compound, space group, theory, result, experiment
SrHgCl4, I-42m, r2SCAN+rVV10, volumetric mass density 4.28 g/cm³; formation energy ΔEcp relative to the most competing phases 91 meV atom⁻¹; E_coh 3.12 eV atom⁻¹, -
orthorhombic CsHgBr3, Pmm2, r2SCAN+rVV10, volumetric mass density 5.46 g/cm³; formation energy ΔEcp relative to the most competing phases 7 meV atom⁻¹; E_coh 2.37 eV atom⁻¹, -
trigonal PbIn2Zr2S4, P-3m1, GGA-PBEsol, volumetric mass density 5.78 g/cm³; total density of states (TDOS) at EF 0.46 per eV per atom, -
monoclinic Mg2ScS3, C2/m, r²SCAN, volumetric mass density 2.95 g/cm³; E_coh 4.45 eV atom⁻¹; total density of states (TDOS) at EF 0.247 per eV per atom, -
rhombohedral In2TeSe2, R3m, r2SCAN+rVV10, volumetric mass density 5.76 g/cm³; formation energy ΔEcp relative to the most competing phases 23 meV atom⁻¹; E_coh 3.20 eV atom⁻¹, -
K2Zr(BO3)2, R-3m, r²SCAN, volumetric mass density 3.37 g/cm³; formation energy ΔEcp relative to the most competing phases -33 meV atom⁻¹; E_coh 6.19 eV atom⁻¹, -
hexagonal Rb, P63/mmc, r2SCAN+rVV10, volumetric mass density 1.54 g/cm³; formation energy ΔEcp relative to the most competing phases 1 meV atom⁻¹; E_coh 0.83 eV atom⁻¹; total density of states (TDOS) at EF 0.87 per eV per atom, "Rb (Im-3m): cohesive energy = 82 kJ/mol (sublimation energy); Rb (bc cubic, Im-3m): density = 1.53 g/cm³ (293 K)"
tetragonal CsAuSe2, P4/mbm, r²SCAN, volumetric mass density 6.16 g/cm³; formation energy ΔEcp relative to the most competing phases -26 meV atom⁻¹; E_coh 3.02 eV atom⁻¹, -
monoclinic KBr2Cl, P21/m, r2SCAN+rVV10, volumetric mass density 2.83 g/cm³; E_coh 2.43 eV atom⁻¹, -
hexagonal SrLaAgBr6, P-6, r²SCAN, volumetric mass density 5.17 g/cm³; formation energy ΔEcp relative to the most competing phases 17 meV atom⁻¹; E_coh 3.76 eV atom⁻¹, -
hexagonal Th2SnPo, P-6m2, r²SCAN, volumetric mass density 9.39 g/cm³; formation energy ΔEcp relative to the most competing phases 126 meV atom⁻¹; E_coh 5.01 eV atom⁻¹; total density of states (TDOS) at EF 0.58 per eV per atom, -
orthorhombic KNaTeS2, Cmc21, r²SCAN, volumetric mass density 3.10 g/cm³; E_coh 2.90 eV atom⁻¹, -
trigonal Li4Pd2HF, P3m1, r²SCAN, volumetric mass density 4.98 g/cm³; formation energy ΔEcp relative to the most competing phases 27 meV atom⁻¹; E_coh 3.31 eV atom⁻¹; total density of states (TDOS) at EF 0.12 per eV per atom, -
orthorhombic CAs2O5, P212121, r2SCAN+rVV10, volumetric mass density 3.15 g/cm³; E_coh 4.80 eV atom⁻¹, -
cubic CsH, Pm-3m, r2SCAN+rVV10, volumetric mass density 4.17 g/cm³; formation energy ΔEcp relative to the most competing phases -80 meV atom⁻¹; E_coh 1.86 eV atom⁻¹, "CsH (Fm-3m): density = 3.4 g/cm³ (298 K), cohesive energy = 82 kcal/mol (atomization energy per formula unit)"
cubic Sr3InN, Pm-3m, LDA, volumetric mass density 4.75 g/cm³; total density of states (TDOS) at EF 1.36 per eV per atom, -
PtSeS, P3m1, r²SCAN, volumetric mass density 7.85 g/cm³; formation energy ΔEcp relative to the most competing phases 13 meV atom⁻¹; E_coh 4.16 eV atom⁻¹, -
monoclinic BaHf2S4, P2/m, r²SCAN, volumetric mass density 6.01 g/cm³; formation energy ΔEcp relative to the most competing phases 85 meV atom⁻¹; E_coh 5.72 eV atom⁻¹; total density of states (TDOS) at EF 0.36 per eV per atom, -
monoclinic Ba4Ti3SnO12, Cm, r2SCAN+rVV10, volumetric mass density 6.40 g/cm³; formation energy ΔEcp relative to the most competing phases 4 meV atom⁻¹; E_coh 6.32 eV atom⁻¹, -
rhombohedral CaZr2TaP4, R-3m, GGA-PBE, volumetric mass density 5.74 g/cm³; formation energy ΔEcp relative to the most competing phases 107 meV atom⁻¹; E_coh 5.67 eV atom⁻¹; total density of states (TDOS) at EF 0.41 per eV per atom, -
trigonal Pb2SnTeSe2, P-3m1, r2SCAN+rVV10, volumetric mass density 7.59 g/cm³; formation energy ΔEcp relative to the most competing phases 27 meV atom⁻¹; E_coh 3.45 eV atom⁻¹, -
orthorhombic BaAuGe, Imm2, GGA-PBEsol, volumetric mass density 9.09 g/cm³; total density of states (TDOS) at EF 0.24 per eV per atom, -
rhombohedral CaAgBr3, R3c, r2SCAN+rVV10, volumetric mass density 4.42 g/cm³; formation energy ΔEcp relative to the most competing phases 21 meV atom⁻¹; E_coh 3.50 eV atom⁻¹, -
monoclinic VO(PO4), C2/m, r2SCAN+rVV10, volumetric mass density 3.14 g/cm³; E_coh 5.68 eV atom⁻¹, -
rhombohedral SrCaP, R3m, GGA-PBEsol, volumetric mass density 2.38 g/cm³; total density of states (TDOS) at EF 0.59 per eV per atom, -
tetragonal K2Ir4BP3, P4mm, r²SCAN, volumetric mass density 8.06 g/cm³; formation energy ΔEcp relative to the most competing phases 24 meV atom⁻¹; E_coh 5.26 eV atom⁻¹; total density of states (TDOS) at EF 0.33 per eV per atom, -
hexagonal ThRh3B2, P6/mmm, r2SCAN+rVV10, volumetric mass density 11.51 g/cm³; formation energy ΔEcp relative to the most competing phases 53 meV atom⁻¹; E_coh 6.83 eV atom⁻¹; total density of states (TDOS) at EF 0.32 per eV per atom, -
Na3LuSi2O6(OH)2, C2/c, r²SCAN, volumetric mass density 3.85 g/cm³; formation energy ΔEcp relative to the most competing phases 26 meV atom⁻¹; E_coh 5.30 eV atom⁻¹, -
SmTh2SnC, P4/mmm, r²SCAN, volumetric mass density 9.54 g/cm³; formation energy ΔEcp relative to the most competing phases 75 meV atom⁻¹; total density of states (TDOS) at EF 0.70 per eV per atom, -
rhombohedral Li2Cd2In, R3m, GGA-PBEsol, volumetric mass density 6.17 g/cm³; total density of states (TDOS) at EF 0.23 per eV per atom, -
trigonal Li2PbO2, P-3m1, GGA-PBE, volumetric mass density 6.71 g/cm³; formation energy ΔEcp relative to the most competing phases 129 meV atom⁻¹; E_coh 3.90 eV atom⁻¹, -
rhombohedral BeTiO3, R3c, r²SCAN, volumetric mass density 3.84 g/cm³; formation energy ΔEcp relative to the most competing phases 142 meV atom⁻¹; E_coh 6.45 eV atom⁻¹, -